{"formula": "amorphous Si₃N₄ terminated with 4.3 F and 4.3 NH per nm²", "case": "surface N atom (bonded to H and 2 Si, and to Ga of the adsorbate; 0.8 Å below the adsorbate-free surface's top heavy atom) beside intact adsorbed GaMe3, coverage 0.86 per nm²", "xc": "PBEsol ΔSCF on r2SCAN+rVV10 geometries", "remark": "its lab check passed, but had no case like this; one small patch, and a learned potential made the glass; the surface is metastable, as it has a lower form", "binding energy Eb of the nitrogen 1s level with respect to the vacuum level of the surface without adsorbates (calibrated to one measured line) [eV]": 403.28, "N 1s binding energy shift relative to the substrate peak [eV]": 0.35}
{"formula": "bare (101̄0) face of AlN", "case": "surface N atom (bonded to 3 Al, and to C of the adsorbate; level with the adsorbate-free surface's top heavy atom) beside reacted W(CO)6 (split into C6O5W (on Al and N) and O (on Al)), coverage 1.08 per nm²", "xc": "PBEsol ΔSCF on r2SCAN+rVV10 geometries", "remark": "its lab check passed, but had no case like this; other products may be lower", "binding energy Eb of the nitrogen 1s level with respect to the vacuum level of the surface without adsorbates (calibrated to one measured line) [eV]": 402.81, "N 1s binding energy shift relative to the substrate peak [eV]": 1.45}
{"formula": "TaN(001)/a-SiO₂/TaN(001) MIM structure with 4.0 added oxygen atoms per nm²", "case": "added N atom (bonded to 1 Si at 1.69 Å and 1 Ta at 1.78 Å with an angle of 129°; 2.0 Å into the amorphous SiO2 from the electrode's outer plane) at interstitial N (2.0 Å into the amorphous SiO2 from the electrode's outer plane) in a stack", "xc": "PBEsol ΔSCF on r2SCAN geometries", "remark": "atoms' shifts narrowly missed their lab check; one small model of the interface; atoms move off their sites", "Fermi-level-referenced N 1s binding energy (calibrated with one measured line) [eV]": 396.20, "N 1s XPS chemical shift from the mean line of the electrode interior in the defect-free stack [eV]": -2.12, "N 1s ΔBE (initial-state part, ref. mean BE inside the electrode without the defect) [eV]": -2.58, "final-state contribution to the N 1s core-level shift relative to the mean line inside the electrode without the defect [eV]": 0.46}
{"formula": "clean (111) surface of copper", "case": "N atom (bonded to 2 C and Mo, and to Cu of the surface; one of 2 alike) of intact adsorbed Mo(NtBu)2(NMe2)2, coverage 0.67 per nm²", "xc": "RPBE ΔSCF on r2SCAN+rVV10 geometries", "remark": "its lab check passed, but had no case like this", "N 1s core-level binding energy relative to EF (calibrated against one experimental peak) [eV]": 398.63}
{"formula": "clean (110) surface of tantalum", "case": "N atom (in H3N2; bonded to 2 H and N, and to Ta of the surface) of the adsorbed product of the step N2H4 → NHNH2* + H* (N2H4 dissociates at a bond to H), coverage 0.81 per nm²", "xc": "PBEsol ΔSCF on r2SCAN+rVV10 geometries", "remark": "the product may have lower forms", "N 1s core-level binding energy relative to EF (calibrated against one experimental peak) [eV]": 400.50}
{"formula": "MIM capacitor with TiN(001) electrodes, amorphous HfO₂ and amorphous SiO₂ dielectrics and 1.7 added O per nm²", "case": "N atom (bonded to 1 H at 1.02 Å and 5 Ti at 2.13 to 2.29 Å; bonded to the added H; in the electrode's outer plane against the amorphous HfO2) at interstitial H (1.0 Å outside the electrode's outer plane against the amorphous HfO2) in a stack", "xc": "r2SCAN ΔSCF", "remark": "atoms' shifts narrowly missed their lab check; one small model of the interface; the stack has a lower, rebuilt form", "Fermi-level-referenced N 1s binding energy (calibrated with one measured line) [eV]": 397.37, "N 1s XPS chemical shift from the mean line of the electrode interior in the defect-free stack [eV]": 0.19}
{"formula": "bare TiN(100)", "case": "surface N atom (bonded to 5 Ti, and to Ni of the adsorbate; 0.1 Å below the adsorbate-free surface's top heavy atom) beside reacted NiCp2 (split into C5H5Ni (on N) and C5H5 (on Ti)), coverage 0.86 per nm²", "xc": "RPBE ΔSCF on r2SCAN+rVV10 geometries", "remark": "its lab check passed, but had no case like this; other products may be lower", "N 1s core-level binding energy relative to EF (calibrated against one experimental peak) [eV]": 397.46, "N 1s binding energy shift relative to the substrate peak [eV]": 0.24}
{"formula": "bare Si₀.₅Ge₀.₅(100) in the p(2×2) buckled-dimer reconstruction", "case": "N atom (in H6NSi2; bonded to 2 Si, and to Si of the surface) of reacted trisilylamine (split into SiH3 (on Ge) and H6NSi2 (on Si)), coverage 0.82 per nm²", "xc": "r2SCAN ΔSCF on r2SCAN+rVV10 geometries", "remark": "its lab check passed, but had no case like this; one random arrangement of the alloy; other products may be lower", "binding energy Eb of the nitrogen 1s level with respect to the vacuum level of the surface without adsorbates (calibrated to one measured line) [eV]": 402.35}
{"formula": "hydroxylated monoclinic ZrO2(-111), with 4.5 bridging OH per nm²", "case": "N atom (in C2H6NZr; bonded to 2 C and Zr) of the adsorbed product of the step O-H* + (O)2Zr(NMe2)2* → (O)3Zr(NMe2)* + HNMe2 (earlier: Zr(NMe2)4 binds at O-H and loses NMe2 as HNMe2, then the grafted group loses NMe2 as HNMe2 to another O-H), coverage 0.75 per nm²", "xc": "HSE06 ΔSCF on r2SCAN+rVV10 geometries", "remark": "its lab check passed, but had no case like this; the product may have lower forms", "binding energy Eb of the nitrogen 1s level with respect to the vacuum level of the surface without adsorbates (calibrated to one measured line) [eV]": 402.01}
{"formula": "bare α-quartz SiO2(0001), closed by siloxane bridges", "case": "N atom (in C3H8N; bonded to 2 C, and to 2 Si of the surface) of the adsorbed product of the step Hf(NEtMe)4 → Hf(NEtMe)3* + NEtMe*, coverage 0.70 per nm²", "xc": "PBEsol ΔSCF on r2SCAN+rVV10 geometries", "remark": "its lab check passed, but had no case like this; the product may have lower forms", "binding energy Eb of the nitrogen 1s level with respect to the vacuum level of the surface without adsorbates (calibrated to one measured line) [eV]": 406.32}
{"formula": "(001)-oriented monoclinic HfO₂ after surface hydroxylation (7.6 × 10¹⁴ OH/cm² in bridging sites)", "case": "N atom (in C11H24HfN3; bonded to 2 C and Hf, and to Hf of the surface) of reacted HfCp(NMe2)3 (turned into C11H24HfN3 (with H from the slab, on Hf and O)), coverage 0.95 per nm²", "xc": "HSE06 ΔSCF on r2SCAN+rVV10 geometries", "remark": "its lab check passed, but had no case like this; other products may be lower", "binding energy Eb of the nitrogen 1s level with respect to the vacuum level of the surface without adsorbates (calibrated to one measured line) [eV]": 403.46}
{"formula": "hydroxylated wurtzite ZnO(0001), with 5.6 bridging OH per nm²", "case": "N atom (bonded to 2 C and Si, and to Zn of the surface) of intact adsorbed SiMe3(NMe2), coverage 0.92 per nm²", "xc": "HSE06 ΔSCF on r2SCAN+rVV10 geometries", "remark": "its lab check passed, but had no case like this; the slab has an unscreened polarization field; the slab's own field lowers the top's lines by roughly 0.2 eV against the substrate's; a bond of the surface opens", "binding energy Eb of the nitrogen 1s level with respect to the vacuum level of the surface without adsorbates (calibrated to one measured line) [eV]": 403.10}
{"formula": "amorphous InGaZnO₄ with 6.9 OH groups/nm²", "case": "N atom (in C8H19N2OW; bonded to C and W) of the adsorbed product of the step O-W(NtBu)2(NMe2)* + H2O → O-W(NtBu)2(OH)* + HNMe2 (earlier: W(NtBu)2(NMe2)2 binds at O-H and loses NMe2 as HNMe2), coverage 0.86 per nm²", "xc": "PBEsol ΔSCF on r2SCAN+rVV10 geometries", "remark": "its lab check passed, but had no case like this; one small patch, and a learned potential made the glass; the surface is metastable, as it has a lower form; the product may have lower forms", "binding energy Eb of the nitrogen 1s level with respect to the vacuum level of the surface without adsorbates (calibrated to one measured line) [eV]": 402.48}
{"formula": "bare NiSi(010), in the setting Pnma, whose b is the shortest axis", "case": "N atom (bonded to 2 C and Ta, and to Ni of the surface) of intact adsorbed Ta(NMe2)5, coverage 0.44 per nm²", "xc": "PBEsol ΔSCF on r2SCAN+rVV10 geometries", "remark": "its lab check passed, but had no case like this; the thin slab distorts; the surface is metastable, as it has a lower form; at best metastable, as a reacted form is lower", "N 1s core-level binding energy relative to EF (calibrated against one experimental peak) [eV]": 398.68}
{"formula": "nitrided SiO₂/4H-SiC(112̄0)", "case": "N atom (bonded to 1 H at 1.03 Å and 3 Si at 1.88 to 1.90 Å; bonded to the added H; 0.8 Å into the 4H-SiC from the interface) at interstitial H (charge +1; at the interface) in a stack", "xc": "PBEsol ΔSCF on HSE06 geometries", "remark": "atoms' shifts narrowly missed their lab check; one small model of the interface", "N 1s core-electron binding energy (CEBE) from the 4H-SiC VBM, with one-line calibration to experiment [eV]": 399.36}
{"formula": "chlorinated α-Al₂O₃(0001) (5.1 terminal Cl/nm², 5.1 bridging OH/nm²)", "case": "N atom (in C9H24HfN3; bonded to 2 C and Hf, and to Al of the surface; one of 2 alike) of the adsorbed product of the step O-H* + Hf(NEtMe)4 → O-Hf(NEtMe)3* + HNEtMe, coverage 0.73 per nm²", "xc": "HSE06 ΔSCF on r2SCAN+rVV10 geometries", "remark": "its lab check passed, but had no case like this; the product may have lower forms", "binding energy Eb of the nitrogen 1s level with respect to the vacuum level of the surface without adsorbates (calibrated to one measured line) [eV]": 405.41}
{"formula": "clean (111) surface of platinum", "case": "N atom (in FN; bonded to F, and to Pt of the surface) of reacted NF3 (split into FN (on Pt) and 2 × F (on Pt)), coverage 0.94 per nm²", "xc": "RPBE ΔSCF on r2SCAN+rVV10 geometries", "remark": "its lab check passed, but had no case like this; other products may be lower", "N 1s core-level binding energy relative to EF (calibrated against one experimental peak) [eV]": 398.24}
{"formula": "Si(100)-(2×1):H,OH with one of each on every dimer and all OH along the same edge of the row", "case": "N atom (in a molecule with no bond to the surface; bonded to 2 H and C; accepting an H bond from O, donating an H bond to O) of intact adsorbed BuNH2, coverage 0.85 per nm²", "xc": "PBEsol ΔSCF on r2SCAN+rVV10 geometries", "remark": "the surface is metastable, as it has a lower form", "binding energy Eb of the nitrogen 1s level with respect to the vacuum level of the surface without adsorbates (calibrated to one measured line) [eV]": 403.63}
{"formula": "(2×2)-O_fcc/Ir(111) at θ_O = 0.25", "case": "N atom (bonded to O and Co, and to Ir of the surface) of intact adsorbed Co(CO)3(NO), coverage 0.98 per nm²", "xc": "PBEsol ΔSCF on r2SCAN+rVV10 geometries", "remark": "its lab check passed, but had no case like this; partly dissociated, with a bond stretched by over 18%; at best metastable, as a reacted form is lower", "N 1s core-level binding energy relative to EF (calibrated against one experimental peak) [eV]": 400.03}
{"formula": "TaN–monoclinic HfO₂–TaN junction with all three layers (001)-oriented", "case": "N atom (bonded to 1 Ta at 1.97 Å and 2 Hf at 2.02 to 2.08 Å; 0.2 Å from the defect's centre; 1.9 Å into the monoclinic HfO2(001) from the electrode's outer plane) at an O vacancy (2.0 Å into the monoclinic HfO2(001) from the electrode's outer plane) in a stack", "xc": "LAK ΔSCF on r2SCAN geometries", "remark": "atoms' shifts narrowly missed their lab check; one small model of the interface; the stack has a lower, rebuilt form; atoms move off their sites", "Fermi-level-referenced N 1s binding energy (calibrated with one measured line) [eV]": 396.56, "N 1s XPS chemical shift from the mean line of the electrode interior in the defect-free stack [eV]": -1.07}
{"formula": "hydroxyl-terminated hexagonal La₂O₃(0001) with a surface OH density of 10.0 nm⁻²", "case": "N atom (in C9H24N3Zr; bonded to 2 C and Zr; accepting an H bond from O; one of 3 alike) of the adsorbed product of the step O-H* + Zr(NEtMe)4 → O-Zr(NEtMe)3* + HNEtMe, coverage 0.83 per nm²", "xc": "HSE06 ΔSCF on r2SCAN+rVV10 geometries", "remark": "its lab check passed, but had no case like this; one of several forms of this termination; the surface is metastable, as it has a lower form; the product may have lower forms; a little less sure, as it converged slowly", "binding energy Eb of the nitrogen 1s level with respect to the vacuum level of the surface without adsorbates (calibrated to one measured line) [eV]": 401.19}
{"formula": "hydroxylated bixbyite In2O3(111), with 3.4 bridging OH per nm²", "case": "N atom (in NH2; bonded to 2 H, and to 2 In of the surface) of the adsorbed product of the step OH* + NH3 → NH2* + H2O, coverage 0.56 per nm²", "xc": "r2SCAN ΔSCF on r2SCAN+rVV10 geometries", "remark": "the product may have lower forms", "binding energy Eb of the nitrogen 1s level with respect to the vacuum level of the surface without adsorbates (calibrated to one measured line) [eV]": 402.32}
{"formula": "bare C54-TiSi2(001)", "case": "N atom (in C6H18HfN3; bonded to 2 C and Hf) of reacted HfCp(NMe2)3 (split into C6H18HfN3 (on Si and Ti) and C5H5 (on Ti)), coverage 0.64 per nm²", "xc": "RPBE ΔSCF on r2SCAN+rVV10 geometries", "remark": "its lab check passed, but had no case like this; the thin slab distorts; the surface is metastable, as it has a lower form; other products may be lower; the hole is probably overscreened in this small cell; a charge-transfer final state, so the main line may lie higher", "N 1s core-level binding energy relative to EF (calibrated against one experimental peak) [eV]": 398.14}
{"formula": "TiN(001)/monoclinic ZrO₂(010)/TiN(001) capacitor", "case": "N atom (bonded to 5 Ti at 2.03 to 2.20 Å; 2.9 Å from the defect's centre; in the electrode's outer plane) at O on N's site (in the electrode's outer plane) in a stack", "xc": "r2SCAN ΔSCF", "remark": "atoms' shifts narrowly missed their lab check; one small model of the interface; the stack has a lower, rebuilt form; the stack's own moments are left out", "Fermi-level-referenced N 1s binding energy (calibrated with one measured line) [eV]": 396.55, "N 1s XPS chemical shift from the mean line of the electrode interior in the defect-free stack [eV]": -0.48}